According to r2SCAN, Mg2MnGe2 (Cmcm) has a net moment of 0.00 μB per atom.
According to r2SCAN+rVV10, CsPdPO4 (I4/mcm) has a net moment of 0.00 μB per atom.
According to r2SCAN+rVV10, Cs3Bi (Fm-3m) has a net moment of 0.00 μB per atom.
According to r2SCAN, triclinic InHf2NbO8 (#1) has a net moment of 0.00 μB per atom.
According to r2SCAN, Na6Pb3P4S16 (R3m) has a net moment of 0.00 μB per atom.
At the r2SCAN+rVV10 level, rhombohedral RbBe2F5 (#146) shows a net moment of 0.00 μB per atom.
At the r2SCAN level, Mn2Os (Cmcm) shows a net moment of 0.00 μB per atom.
At the r2SCAN+rVV10 level, monoclinic AgCuGa2Te2Se2 (#5) shows a net moment of 0.00 μB per atom.
According to PBE, hexagonal barium nickelate (BaNiO3) (#186) has a net moment of 0.00 μB per atom.
According to r2SCAN, tetragonal Mn3Rh4Sn (#139) has a net moment of 1.71 μB per atom.
At the PBE level, orthorhombic Sr2BiO2(AsO4) (#36) shows a net moment of 0.00 μB per atom.
At the PBE level, orthorhombic lithium manganese silicate (Li2MnSiO4) (#36) shows a net moment of 0.00 μB per atom.
According to r2SCAN, PtZnIn2 (Cmcm) has a net moment of 0.00 μB per atom.
According to r2SCAN+rVV10, tetragonal Ta4WOsTe2 (#99) (remark: the magnetic order is undecided) has a net moment of 0.02 μB per atom.
According to PBE, orthorhombic Co2FeS6 (#58) has a net moment of 0.22 μB per atom.
At the PBE level, TiAl3-type Pd3In (#139) shows a net moment of 0.00 μB per atom.